Computed values

formula; system; theory; remark; result
a-Si3N4 with 4.3 NH2/nm² and 4.3 NH/nm²; "reaction N-H* + Ru(EtCp)(dmpd) → N-Ru(EtCp)* + Hdmpd (Ru(EtCp)(dmpd) = (2,4-dimethylpentadienyl)(ethylcyclopentadienyl)ruthenium) at a full inhibitor layer of butanal (bound by butanal → C4H8O*; 0.9 per nm²), 1.16 nm² supercell, gas pressure 10 Pa"; transition-state theory on HSE06-D3(BJ)//r2SCAN+rVV10; "not checked against measurements; crowded by its periodic images; from a constrained structure, not a true saddle; its edge-sharing tetrahedra may be unusually reactive; one patch of a glass that a learned potential made; the slab has a lower form; with estimated vibrations"; "Arrhenius activation energy at 250 °C, relative to the adsorbed state 1.73 eV; common logarithm of the forward reaction rate coefficient (per second, from the adsorbed state) at 250 °C -2.4"
amorphous SiO2 with 4.1 F per nm²; reaction RuO4 → RuO4 (which only trades O with the surface, and is left with no bond to it), 1.45 nm² cell, gas at 10 Pa; transition-state theory on r2SCAN+rVV10; "this method missed its lab check on sticking probabilities; one patch of a glass that a learned potential made; the slab has a lower form; with estimated vibrations"; "Arrhenius activation energy at 250 °C, relative to the adsorbed state 2.31 eV; log10 of the prefactor of the reaction from the adsorbed state in s⁻¹ at 250 °C 11.1; common logarithm of the forward reaction rate coefficient (per second, from the adsorbed state) at 250 °C -11.1; log10 of the reactive sticking probability at 250 °C -22.4"
bare W(110); "reaction Ru(tmm)(CO)3 → Ru(tmm)(CO)2* + CO* (Ru(tmm)(CO)3 = tricarbonyl(trimethylenemethane)ruthenium) at a full inhibitor layer of trimethoxy(propyl)silane (bound by Si(nPr)(OMe)3 → SiC5H13O2* + CH2O* + ½ H2; 2.0 per nm²), 1.48 nm² cell, gas at 10 Pa"; transition-state theory on r2SCAN+rVV10; "not checked against measurements; from a constrained structure, not a true saddle; other bonds change too; the inhibitors move aside, over an unknown barrier; the top may be a constrained point on the way into the layer; with estimated vibrations"; "Arrhenius activation energy at 250 °C, relative to the adsorbed state 1.42 eV; log10 of the prefactor of the reaction from the adsorbed state in s⁻¹ at 250 °C 10.3; common logarithm of the forward reaction rate coefficient (per second, from the adsorbed state) at 250 °C -3.4; lg(r_f / s⁻¹) per site, reverse reaction excluded, T = 250 °C -11.3"
amorphous HfO2 with 6.7 OH per nm²; "reaction O-H* + Ru(tmm)(CO)3 → O-Ru(CO)3(tmm·H)* (Ru(tmm)(CO)3 = tricarbonyl(trimethylenemethane)ruthenium) at a full inhibitor layer of (dimethylamino)trimethylsilane (bound by SiMe3(NMe2) + H* → SiC3H9* + C2H7N; 2.5 per nm²), 1.19 nm² cell, gas at 10 Pa"; transition-state theory on HSE06-D3(BJ)//r2SCAN+rVV10; "not checked against measurements; from a constrained structure, not a true saddle; one patch of a glass that a learned potential made; with estimated vibrations"; "Arrhenius activation energy at 250 °C, relative to the adsorbed state 2.25 eV; common logarithm of the forward reaction rate coefficient (per second, from the adsorbed state) at 250 °C -9.8; base-10 logarithm of the reverse rate coefficient in s⁻¹ at 250 °C 3.7; lg(r_f / s⁻¹) per site, reverse reaction excluded, T = 250 °C -16.8"
bare Cu(111); "reaction HfCl4 → HfCl3* + Cl* at a full inhibitor layer of pyrrole (bound by pyrrole → C4H4N* + ½ H2; 4.0 per nm²), less one molecule per cell,, 1.48 nm² cell, gas at 10 Pa"; transition-state theory on optB88-vdW//r2SCAN+rVV10; "not checked against measurements; an unconfirmed saddle; the inhibitors move aside, over an unknown barrier; with estimated vibrations"; "Arrhenius activation energy at 250 °C, relative to the adsorbed state 1.16 eV; common logarithm of the forward reaction rate coefficient (per second, from the adsorbed state) at 250 °C 1.9; base-10 logarithm of the reverse rate coefficient in s⁻¹ at 250 °C 5.9; lg(r_f / s⁻¹) per site, reverse reaction excluded, T = 250 °C 1.9"
clean (100) surface of TiN; "reaction MoF6 → MoF5* + F* at a full inhibitor layer of bis(dimethylamino)dimethylsilane (bound by SiMe2(NMe2)2 → SiC4H12N* + C2H6N*; 1.1 per nm²), 1.78 nm² supercell, gas pressure 10 Pa"; transition-state theory on r2SCAN+rVV10; "not checked against measurements; from a constrained structure, not a true saddle; its electronic state is in doubt; with estimated vibrations"; "Arrhenius activation energy at 400 °C, relative to the adsorbed state 0.80 eV; log10 of the prefactor of the reaction from the adsorbed state in s⁻¹ at 400 °C 13.2; common logarithm of the forward reaction rate coefficient (per second, from the adsorbed state) at 400 °C 7.2; base-10 logarithm of the reverse rate coefficient in s⁻¹ at 400 °C -3.8; log10 of the reactive sticking probability at 400 °C 0.0"
Si(100)-(2×1):H with one H per dimer atom; reaction H2 → H* + H* (opening one of the surface's Si-Si bonds), 1.18 nm² supercell, gas pressure 10 Pa; transition-state theory on ωB97M-V//r2SCAN+rVV10; r2SCAN+rVV10 missed its lab check on barriers; "Arrhenius activation energy at 250 °C, relative to the adsorbed state 2.68 eV; common logarithm of the forward reaction rate coefficient (per second, from the adsorbed state) at 250 °C -15.2; base-10 logarithm of the reverse rate coefficient in s⁻¹ at 250 °C -15.1; log10 of the reactive sticking probability at 250 °C -27.7"
clean Ru(0001) surface; "reaction [C4H10O3P]H* + Hf(MeCp)2Me(OMe) → [C4H10O3P]Hf(MeCp)2(OMe)* + CH4 (Hf(MeCp)2Me(OMe) = methoxo(methyl)bis(methylcyclopentadienyl)hafnium) at a full inhibitor layer of butylphosphonic acid (bound by BuPO3H2 → PC4H10O3* + ½ H2; 5.7 per nm²), 1.57 nm² supercell, gas pressure 10 Pa"; transition-state theory on rev-vdW-DF2//r2SCAN+rVV10; "not checked against measurements; from a constrained structure, not a true saddle; its electronic state is in doubt; the reference layer relaxed to a lower form; with estimated vibrations"; "Arrhenius activation energy at 250 °C, relative to the adsorbed state 6.67 eV; common logarithm of the forward reaction rate coefficient (per second, from the adsorbed state) at 250 °C -53.8; log10 of the reactive sticking probability at 250 °C -67.9"
a-Al2O3 (7.2 OH/nm²); "reaction C5H9O2* + H2 → tBuCOOH + H* at a full inhibitor layer of pivalic acid (bound by tBuCOOH + OH* → C5H9O2* + H2O; 3.6 per nm²), 1.11 nm² supercell, gas pressure 10 Pa"; transition-state theory on optB88-vdW//r2SCAN+rVV10; "r2SCAN+rVV10 missed its lab check on layers' densities and losses; a higher saddle may lie on the way; one patch of a glass that a learned potential made; the slab has a lower form"; "Arrhenius activation energy at 250 °C, relative to the adsorbed state 1.40 eV; common logarithm of the forward reaction rate coefficient (per second, from the adsorbed state) at 250 °C -4.4; base-10 logarithm of the reverse rate coefficient in s⁻¹ at 250 °C 10.8; log10 of the reactive sticking probability at 250 °C -20.6"
a-TiO2 (4.1 OH/nm²); "reaction C6H6N* + H2O → aniline + OH* at a full inhibitor layer of aniline (bound by aniline + OH* → C6H6N* + H2O; 2.7 per nm²), 1.46 nm² supercell, gas pressure 10 Pa"; transition-state theory on HSE06-D3(BJ)//r2SCAN+rVV10; "r2SCAN+rVV10 missed its lab check on layers' densities and losses; a lower path may exist; one patch of a glass that a learned potential made"; "Arrhenius activation energy at 250 °C, relative to the adsorbed state 0.45 eV; common logarithm of the forward reaction rate coefficient (per second, from the adsorbed state) at 250 °C 8.2; base-10 logarithm of the reverse rate coefficient in s⁻¹ at 250 °C 5.2; log10 of the reactive sticking probability at 250 °C -3.0"